First-principles data

dissociation step c-CH(SiCl2)CHCHCHCH(ad) → c-C5H5(ad) + SiCl2(ad) on the Si-terminated (011) facet of IrSi (axis convention b < a < c) by RPBE//rev-vdW-DF2 → activation barrier from the adsorbed reactant 1.09 eV
dissociation step *CH3N(C)CHC → *CH3NC + *CHC on the (111) facet of Ni by r2SCAN+rVV10//rev-vdW-DF2 (remark: the same calculation in rev-vdW-DF2 missed its lab check) → activation barrier from the adsorbed reactant 1.04 eV
otherwise clean Si(001)-2×1 with one Sb atom at the nearest like top-layer site not bonded to the site, reaction Cl* + H* → HCl(g) (recombinative desorption) at the two atoms of one dimer (Si-Cl and Si-H), periodic surface cell, 2.36 nm² by r2SCAN+rVV10 (remark: this method missed its lab check on barriers; the saddle may be that of another motion) → activation barrier 2.69 eV, reverse barrier (from the adsorbed products) 0.03 eV, overall barrier (largest rise from any state to a later one, desorption included) 2.98 eV
a-InGaZnO4 at a low density of 5.53 g/cm³, H atom (of a hydroxyl; nearest O at 1.020 and 1.55 Å; its O has Zn at 1.98 Å (which has 4 O), In at 2.15 Å (5 O), In at 2.49 Å (6 O)) at interstitial H (charge +1; as a hydroxyl; nearest metals Zn at 2.3 Å, Ga at 2.5 Å, In at 2.6 Å, Zn at 2.8 Å and In at 2.9 Å) by HSE06 on r2SCAN geometries (remark: such values missed their lab check, which had only other elements; a learned potential made the glass) → quadrupole coupling C_Q of ²H 0.152 MHz, field-gradient asymmetry η 0.05